DFT results

DFT (PBEsol) gives Cd2SeS in P3m1 (3 + 3 superlattice) a bulk modulus of 56 GPa.
PET-MAD-S 1.6 (machine-learned potential) gives Ru2SiGe in P-3m1 (3 + 3 superlattice) a bulk modulus of 214 GPa.
PET-MAD-S 1.6 (machine-learned potential) predicts that Rh6IrPt in P4/nmm (2 + 2 superlattice) has a bulk modulus of 256 GPa.
MACE-MPA-0 (machine-learned potential) predicts that AlSe (aluminum monoselenide) in Fm-3m has a bulk modulus of 54 GPa.
DFT (r2SCAN) gives CoPdB2 in Pmc2_1 (1 + 1 superlattice) a bulk modulus of 240 GPa.
PET-MAD-S 1.6 (machine-learned potential) predicts that Sc4Zn2SeS in C2/m (2 + 2 superlattice) has a bulk modulus of 77 GPa.
PET-OMat-S (machine-learned potential) gives Ni2BC in C2/m (2 + 2 superlattice) a bulk modulus of 216 GPa.
MACE-MPA-0 (machine-learned potential) gives Zr2InAl in Cmmm a bulk modulus of 99 GPa.
WC predicts that rutile-type ruthenium dioxide has a bulk modulus of 287 GPa. In experiments on it, the bulk modulus is 270 GPa (rutile, K' assumed 4).
GFN1-xTB (tight binding) gives SiSn in F-43m a bulk modulus of 64 GPa.
PET-OMat-S (machine-learned potential) predicts that HfFeIrGa in F-43m has a bulk modulus of 190 GPa.
MACE-MPA-0 (machine-learned potential) predicts that Ti2Ni3 in I4/mmm has a bulk modulus of 134 GPa.